Calculated properties

[r²SCAN+rVV10] α-cristobalite SiO2(101) with 4.9 single silanols per nm², band of the Si-O stretch of O bonded to Hf and Si (mixed with the Hf-O stretch of O bonded to Hf and Si; one mode per cell) at the reacting site before the step O-HfI3* + H → O-HfI2* + HI (earlier: HfI4 binds at O-H and loses I as HI), 1.6 nm² cell (remark: such values missed their lab check in r2SCAN+rVV10): harmonic vibrational frequency = 1018 1/cm, harmonic freq. (deuterated, H → D) = 1020 1/cm
[DFT-PBEsol] clean Ir(111), band of the bend of CH bonded to two C, Ir and Pt (mixed with the C-C stretch of CH bonded to two C and Pt; wag of CH2 bonded to C and Ir; the 4th highest in wavenumber of 5 such; one mode per cell) at the reacting site after the step Pt(MeCp)Me3 → C9H15Pt* + H* (Pt(MeCp)Me3 dissociates at a C-H bond of the ring's methyl), A_cell = 1.0 nm² (remark: such values missed their lab check in r2SCAN+rVV10; the product may have lower forms): harmonic vibrational frequency = 987 1/cm
[PBEsol at r²SCAN's lattice] HfO2 [Pca21], Ta on Hf's site next to interstitial H, charge -2, C1 symmetry, local vibrational mode: the 3rd highest of 3: harmonic frequency = 841 1/cm
[r²SCAN+rVV10] otherwise hydrogen-terminated Si(110) surface, band of the Ge-H stretch of GeH3 bonded to Ge (one mode per cell) at the reacting site after the step Ge2H6(g) → GeH3* + GeH3* (at two bonded surface atoms (bare Si and bare Ge)), A_cell = 1.3 nm² (remark: the product may have lower forms): harmonic vibrational frequency = 2167 1/cm, anharmonic vibrational frequency in the Morse approximation = 2090 1/cm, harmonic freq. (deuterated, H → D) = 1544 1/cm
[RPBE at r²SCAN's lattice] zinc-blende gallium(III) arsenide, (B_Ga–Vac_As) defect complex, charge +1, Cs symmetry, local vibrational mode: the 3rd highest of 3: harmonic vibrational frequency (64-site supercell, single k-point) = 336 1/cm
[rev-vdW-DF2] GaN(10-10) surface with each top-layer Ga capped by one NH2 and each top-layer N by one H, band of the wag of NH2 bonded to Ga (2 modes per cell) at the reacting site before the step N-H* + SiMe3(NMe2) → N-SiMe3* + HNMe2, A_cell = 1.0 nm²: intensity-weighted mean harmonic frequency = 705 1/cm
[rev-vdW-DF2] Ru(0001), with a quarter layer of O in hcp hollows (2×2), band of the skeletal bend at C bonded to three C, Pt and Ru (mixed with the rock of CH2 bonded to C and Ru; skeletal bend at CH bonded to two C and Pt; the 4th highest in wavenumber of 4 such; one mode per cell) at the reacting site after the step Pt(MeCp)Me3 → C9H15Pt* + H* (Pt(MeCp)Me3 dissociates at a C-H bond of the ring's methyl), A_cell = 1.0 nm² (remark: such values missed their lab check in r2SCAN+rVV10; the product may have lower forms): harmonic vibrational frequency = 368 1/cm
[rev-vdW-DF2] hydroxyl-terminated α-Al2O3(0001) (15.3 μ-OH/nm²), band of the antisymmetric Hf-O stretch of O bonded to two Al and Hf (mixed with the bend of OH bonded to two Al; skeletal bend at Al bonded to six O; the lower in wavenumber of 2 such; one mode per cell) at the reacting site after the step O-H* + (O)2HfCl2* → (O)3HfCl* + HCl (earlier: HfCl4 binds at O-H and loses Cl as HCl, then the grafted group loses Cl as HCl to another O-H), A_cell = 1.4 nm² (remark: such values missed their lab check in r2SCAN+rVV10; the product may have lower forms; less sure, as it couples to atoms that were held): harmonic vibrational frequency = 742 1/cm
[r²SCAN+rVV10] TiN(111), with a full layer of O in the places of the next N, and H on one O in three, band of the symmetric Ti-O stretch of OH bonded to three Ti (mixed with the symmetric Ti-O stretch of O bonded to three Ti; the lower in wavenumber of 2 such; one mode per cell), 0.9 nm² cell (remark: such values missed their lab check in r2SCAN+rVV10; an idealized termination): harmonic vibrational frequency = 457 1/cm, harmonic freq. (deuterated, H → D) = 449 1/cm
[r²SCAN+rVV10] NH2/NH-terminated β-Si3N4(0001) (6.0 NH2 nm⁻², 6.0 NH nm⁻²), band of the symmetric N-H stretch of NH2 bonded to Hf (one mode per cell) at the reacting site before the step N-Hf(NH2)(NMe2)2* + NH3 → N-Hf(NH2)2(NMe2)* + HNMe2 (earlier: Hf(NMe2)4 binds at N-H and loses NMe2 as HNMe2, then NH3 replaces the grafted group's NMe2 with NH2, releasing HNMe2), A_cell = 1.5 nm² (remark: such values missed their lab check in r2SCAN+rVV10): harmonic vibrational frequency = 3473 1/cm, anharmonic vibrational frequency in the Morse approximation = 3312 1/cm, harmonic freq. (deuterated, H → D) = 2512 1/cm
[DFT-PBEsol] clean Mo(110), band of the symmetric W-F stretch of F bonded to Mo and W (mixed with the Mo-F stretch of F bonded to Mo and W; one mode per cell) at the reacting site after the step WF4* → WF3* + F* (earlier: WF6 dissociates at its bond to F, then the fragment gives F to the face), A_cell = 1.1 nm² (remark: such values missed their lab check in r2SCAN+rVV10; the product may have lower forms): harmonic vibrational frequency = 483 1/cm
[PBEsol at r²SCAN's lattice] zinc-blende aluminum arsenide, C_As defect, charge -1, Td symmetry, local vibrational mode: the 3rd highest of 4, mostly of atoms other than the defect's C, degenerate, in a phonon gap (remark: its lab check passed, but had no case like this): harmonic vibrational frequency (64-site supercell, single k-point) = 285 1/cm